AuCuCs2I6 (space group I4/mmm)
functional: MACE-MPA-0 (machine-learned potential)
remark: without LO-TO splitting
highest optical phonon frequency at Γ: 250 cm-1